Calculated properties

IrNi5 (Amm2), (010) surface, 3.8 Å film by GGA-PBEsol -> workfunction 4.66 eV
Ca$_{4}$Au$_{2}$Ge(0001) (R$\bar{3}$m), 16.5 Å film by r²SCAN -> workfunction 2.58 eV
Sc$_{3}$PdGa$_{2}$, (101)-oriented film, about 9 Å thick ({310} on the underlying cubic axes), with In for the outermost Ga by MS-PBEl -> workfunction 3.35 eV
MoAl$_{4}$(100) (I4/m), 13.1 Å film by r²SCAN -> workfunction 4.63 eV